DFT results

crystal  space group  method  calculated band gap on the k-point mesh, which may exceed the true gap (0 if below 0.1 eV) [eV]
NaPdVF6  P31c  PBE+U  1.06
KCoV2O7  P2/c, No. 13  r²SCAN  1.53